When Cu4 Ge4 La3 [I-43m] is calculated with HSE (remark: doubtful: it includes the strain energy of another functional's geometry), the formation energy from the elements is -0.48 eV/atom.